Simulation summary

Within rev-vdW-DF2, Nb3Si5C6Ge2 (P3m1) is found to have a D(E) averaged from about 0.4 eV below to about 0.4 eV above E$_F$ of 0.338 states/eV per atom. Within vdW-DF-cx, K2VBr6 (Fm-3m) (spins ferromagnetic) is found to have a D(E) averaged from about 0.4 eV below to about 0.4 eV above E$_F$ of 0.444 states/eV per atom, a spin polarization near E$_F$ of 95.38 % and a highest spin moment of any atom of 1.086 Bohr magnetons. CoRuCaO$_6$ (P$\bar{3}$1m) (on the lattice of SrRuCoO6) was studied in GGA-PBEsol, where its D(E) averaged from about 0.4 eV below to about 0.4 eV above E$_F$ equals 0.593 states/eV per atom, its spin polarization near E$_F$ equals -33.54 % and its highest spin moment of any atom equals 1.108 Bohr magnetons. Within GGA-PBEsol, CuIrAl10 (Pmmm) is found to have a D(E) averaged from about 0.4 eV below to about 0.4 eV above E$_F$ of 0.340 states/eV per atom. Within r²SCAN, In$_4$Ag$_3$CdLa$_4$Mg$_4$ (P$\bar{4}$3m) is found to have a D(E) averaged from about 0.4 eV below to about 0.4 eV above E$_F$ of 0.379 states/eV per atom, a G$_{Hill}$ of 16.69 GPa, an isotropic Young's modulus in the Voigt–Reuss–Hill (VRH) scheme of 45.51 GPa, a c$_{11}$ of 69.48 GPa, a c$_{12}$ of 48.70 GPa and a c$_{44}$ of 22.93 GPa. As measured, MnRh (tetragonal CuAu (L1_0) type, P4/mmm) has an ordered moment of 2.3 μB (for Mn, 77 K, neutron diffraction). MnRh (Pm-3m) (spins parallel) was studied in AM05, where its D(E) averaged from about 0.4 eV below to about 0.4 eV above E$_F$ equals 0.804 states/eV per atom, its spin polarization near E$_F$ equals 69.46 % and its highest spin moment of any atom equals 3.387 Bohr magnetons. Ni9Al2Si (P4/mmm) was studied in TM, where its D(E) averaged from about 0.4 eV below to about 0.4 eV above E$_F$ equals 0.915 states/eV per atom. HfZnLaAs$_3$ (P2$_1$/m) was studied in r²SCAN, where its D(E) averaged from about 0.4 eV below to about 0.4 eV above E$_F$ equals 0.113 states/eV per atom.